Simulation summary

InGaZnO4 quenched into the amorphous state at 3 K ps⁻¹, Ga atom (with a share of the trapped electrons; neighbours O at 1.85, 1.93 and 2.03 Å; nearest metal Ga at 2.54 Å; 1.59 Å from the defect) at an O vacancy with one H 2.2 Å away (charge -1; as H on metal; the missing O was bonded to 2 Ga and 1 Zn; the metals nearest to the vacant site are Ga at 1.6 Å, Ga at 1.6 Å, Zn at 2.1 Å, Ga at 3.2 Å and Zn at 3.4 Å) by DFT-r2SCAN (remark: not checked against measurements; a learned potential made the glass; metals trap two of the electrons, and in HSE06 such forms are almost never as stable as charge +1; without the cell's charged background, about 0.2 eV higher per unit of positive charge; with the core hole its sign may differ) -> initial-state contribution to the Ga 1s binding energy shift from the average over Ga atoms in the defect-free film 0.26 eV, Ga 1s binding energy shift in the initial-state approximation, relative to the same atom without the defect 0.09 eV